DFT results

Task: estimate the r²SCAN+U result for Ca4Fe14O25 (C2).
Answer: largest site-resolved magnetic moment 3.96 μB, volume magnetization μ_0M 0.47 T and min(E_non-FM) − E_FM -179 meV per magnetic atom

Task: estimate the r²SCAN+rVV10 result for KAl3Ge (P4/nmm).
Answer: enthalpy of formation -0.08 eV per atom

Q: What does r²SCAN give for MgMn6Sn4Si2 (P6/mmm)?
A: The calculated density is 6.66 g/cc, the energy relative to the most stable decomposition products is 82 meV atom⁻¹, the atomisation energy per atom is 3.45 eV per atom and the DOS at E_F is 0.40 per eV per atom.

Q: What does r²SCAN+rVV10 give for SrLa2O4 (R-3m)?
A: The calculated band gap E_g is 4.13 eV.

Task: estimate the r²SCAN+rVV10 result for ScInSe2 (R-3m).
Answer: calculated density 4.87 g/cc, energy relative to the most stable decomposition products 200 meV atom⁻¹, atomisation energy per atom 4.27 eV per atom and DOS at E_F 0.40 per eV per atom

Q: What does HSE06 give for BSe (boron monoselenide) (R-3m)?
A: The calculated minimum direct energy gap is 4.16 eV, the calculated electronic band gap E_g with SOC included is 3.34 eV, the calculated density is 4.04 g/cc and the energy relative to the most stable decomposition products is 20 meV atom⁻¹.

Q: What does r²SCAN give for MgHf4N2S4 (P2/m)?
A: The bulk modulus K is 112 GPa.

In experiments on Al2Se3 (phase not stated), the formation enthalpy is -129 kcal/mol (298 K).
Task: estimate the r²SCAN result for Al2Se3 (aluminium selenide) (Cmc21).
Answer: enthalpy of formation -1.00 eV per atom